Formula; Symmetry; Case; Theory; Remark; Result
CuNb; P4/mmm; at the lattice parameters of NbPt; DFT-r2SCAN; -; "mean distance to the nearest neighbour 2.803 Å; mean distance from the Cu site to its 12 nearest neighbours 2.838 Å"
Rh4YP3; P4/mmm; at the lattice parameters of CaRh4P3; DFT-r2SCAN; -; resistivity at 300 K 31.8 μΩ cm
CrMgO2; P4/mmm; -; DFT-PBEsol; not the ground state; "longitudinal speed of sound in a polycrystal 7.360 km/s; transverse speed of sound in a polycrystal 4.196 km/s; elastic Debye temperature 653.0 K"
VFePt2; P4/mmm; -; DFT-r2SCAN; doubtful; formation energy -0.54 eV/atom
SnCdCuAgSeS3; P1; -; DFT-PBEsol; without LO-TO splitting; highest zone-center phonon 310 cm-1
LuIrSi3; I4mm; -; DFT-PBEsol; -; calculated band gap 0.00 eV
MgCdS2; Pmn21; -1.2% [001] uniaxial strain; DFT-HSE06; -; calculated band gap 3.05 eV
WRu3; Cmmm; on the lattice of WMo3; DFT-HSE06; -; "density of states within about 0.2 eV of the Fermi level 1.222 states/eV per atom; mean Fermi velocity 3.565 10⁵ m/s"
TlK2AsCl6; R3; -; AK13; -; electron effective mass 0.88 m_e
Pb3HgTe4; C2/m; -; PET-OMAD-S (machine-learned potential); -; "shear modulus (Hill average) 9.38 GPa; Young's modulus (Hill average) 26.23 GPa; Poisson's ratio (Hill average) 0.398; longitudinal speed of sound in a polycrystal 2.524 km/s; transverse speed of sound in a polycrystal 1.037 km/s; elastic Debye temperature 110.4 K"
Ga5P2AsSb2; R3m; -; MACE-MPA-0 (machine-learned potential); -; lowest optical phonon at the zone centre (negative if imaginary) 36.23 cm⁻¹
CaGa2S2Te2; C2; -; DFT-r2SCAN; -; electron effective mass 0.53 m_e